orthorhombic SnO in Pmn2<sub>1</sub>, sheet, 1 layer | PBE+D3(BJ) | cleavage energy: 0.39 J/m²